Compound, Symmetry, Case, Method, Result
Y2ScInN4, Pmm2, "(100) surface, 11.9 Å film", HSEsol, theoretical E_gap 2.02 eV
P3 Pd4 Sr2, I-4m2, "(100)-oriented surface, d_slab = 8.4 Å", HISS, DOS near EF (about ±0.2 eV) 0.361 states/eV per atom